First-principles data

BaIn2Ge2 in I4/mmm | r2SCAN meta-GGA | E_f -0.40 eV/atom
WTaCa2N5 in Cmc21 | r2SCAN meta-GGA | average net Bader charge per Ca atom 1.52 e | average net Bader charge per Ta atom 2.47 e | average net Bader charge per W atom 2.46 e | average net Bader charge per N atom -1.60 e